Calculated properties

Within DFT-r2SCAN, CaNiPuS3 (space group Cmcm) is found to have a plasma energy ħω_p of 0.84 eV, a Fermi-surface rms average of v_F of 0.90 ×10⁵ m/s, an interconnect figure of merit ρλ of 71.4 ×10⁻¹⁶ Ω m², a ħω_p,min of 0.35 eV, a ħω_p (max) of 1.14 eV and a ρλ product along the best axis of 37.6 ×10⁻¹⁶ Ω m².
Within DFT-r2SCAN, Ca2GePd4Si (space group #164) is found to have a calcium electric field gradient (V_zz) of -2.62 ×10²¹ V/m², a η_Q(Ca) of 0.00, an abs(C_Q) for Ca of 2.59 MHz, a highest pure quadrupole resonance frequency of calcium of 0.555 MHz, a germanium electric field gradient (V_zz) of 10.0 ×10²¹ V/m² and a η_Q(Ge) of 0.00.
Within r²SCAN+U+rVV10, Br2Cl2CuFe (space group #1) is found to have an electron DOS effective mass of 19 m0, an effective density of states in the conduction band at room temperature of 2.1e+21 cm^-3, an energy separation to the next conduction band of the same spin of 0.10 eV, a hole mass of 8.5 m0, a hole DOS mass m_dh of 8.2 m0 and an effective density of states for holes at room temperature of 5.9e+20 cm^-3.
KCu6Cl12 (space group R-3) was studied in DFT-r2SCAN, where its mean Cu spin moment together with the spin it induces in its surroundings equals 0.83 μB.
Within DFT-r2SCAN, AgAu2Mg3 (space group #164) is found to have a spectral width of the indefinite-permittivity range of 0.00 eV and an absorptive part ε_2 of the interband dielectric function averaged from 800 to 2500 nm of 27.
Within r²SCAN+U, Cu6CrO8 (space group Pm-3) is found to have a bulk modulus B_0 of 170 GPa.
K2PtCl6-type potassium hexahydridosilicate was studied in DFT-r2SCAN, where its calculated VBM–CBM gap equals 2.53 eV.
La3Y (space group #65) was studied in DFT-r2SCAN, where its V/N equals 36.1 Å³ per atom.
C11H12O2 (space group P-1) was studied in r²SCAN+rVV10, where its energy above hull (E_hull) equals 117 meV per atom, its atomisation energy per atom equals 4.98 eV per atom and its density ρ equals 1.40 g/cm³.
CdHg2Se3 (space group #9) was studied in r²SCAN+rVV10, where its Fermi-level density of states equals 0.004 per eV per atom.
Within r²SCAN+rVV10, KNp2S4 (space group #10) is found to have a Np 6d contribution to N(E_F) in states per eV per Np atom of 0.057, a Np 5f contribution to N(E_F) in states per eV per Np atom of 0.52 and a S 3p contribution to N(E_F) in states per eV per S atom of 0.043.
K5O10V3 (space group #92) was studied in DFT-r2SCAN, where its d_NN(V–O) equals 1.65 Å and its d_NN(K–O) equals 2.63 Å.
Within r²SCAN+rVV10, C9H6O (space group #19) is found to have a formation energy of 0.06 eV per atom.
CaMg6Sr2 (space group #191) was studied in DFT-r2SCAN, where its spectral width of the indefinite-permittivity range equals 0.00 eV and its absorptive part ε_2 of the interband dielectric function averaged from 800 to 2500 nm equals 36.
AlSnO3 (space group P-31m) was studied in DFT-r2SCAN, where its energy above hull (E_hull) equals 122 meV per atom, its atomisation energy per atom equals 5.45 eV per atom, its density ρ equals 4.66 g/cm³ and its ΔE_f with SOC equals -2.370 eV per atom.
F6InLiTl (space group #149) was studied in DFT-r2SCAN, where its m_e* (∥ ab) equals 2.3 m0 and its conduction-band effective mass along c equals 1.4 m0.